Simulation summary

DFT-HSE06 run on an O vacancy near the interface of amorphous ZrO2 on amorphous Al2O3, 3.1 Å into the amorphous ZrO2 from interface 2, at a site bonded to 2 Zr (remark: one site in one model; a lower structure may be missing; this method missed its lab check) finished: transition level above valence band of amorphous ZrO2 (+2/+1) = 3.99 eV, transition level below conduction band of amorphous ZrO2 (+2/+1) = 1.07 eV, transition level above valence band of amorphous Al2O3 (+2/+1) = 3.61 eV, transition level below conduction band of amorphous Al2O3 (+2/+1) = 1.83 eV
HISS run on O vacancy near the amorphous ZrO₂/amorphous SiO₂ interface, 3.1 Å from interface 1 in a-SiO₂, coordinated by 2 Si (remark: one site in one model; the same calculation in HSE06 missed its lab check) finished: transition level above valence band of amorphous ZrO2 (+2/0) = 3.47 eV